formula; space group; method; highest polar LO phonon frequency [cm-1]; experiment
α-gallium mononitride; -; r2SCAN; 739; zone-centre LO phonon = 744 cm⁻¹ (wurtzite, single crystal, A1)
Rb4In2S5; P-1; r2SCAN and r2SCAN+rVV10; 367; -
AgCu₂PS₄; I4̄2m, #121; r2SCAN; 506; -
Na₂PdS₂; Cmc2₁, #36; r2SCAN; 348; -
ordered Mg₀.₅Zn₀.₅Te; Pmn2₁, #31; r2SCAN and r2SCAN+rVV10; 286; -
FeVO4; Cmcm; r2SCAN+U and HSE06; 1014; -
lanthanum stannate; Fd3̄m, #227; r2SCAN; 649; -
BaAg2SiSe4; I222; r2SCAN and r2SCAN+rVV10; 429; -
SrTiN₂; P4/nmm, #129; r2SCAN; 848; -
Ba₂CaCuCr₂F₁₄; C2/c, #15; r2SCAN+U and HSE06; 626; -
Y2WO6; P212121; r2SCAN; 848; -
ordered InTe₀.₅S₂.₅; P1, #1; r2SCAN and r2SCAN+rVV10; 380; -
BaIn₂Te₄; I422, #97; r2SCAN and r2SCAN+rVV10; 181; -
MgCuP; Pnma, #62; r2SCAN; 358; -
AgZn₂InS₄; I4̄2m, #121; r2SCAN; 356; -
NaAgF₄; I4/mcm, #140; r2SCAN; 621; -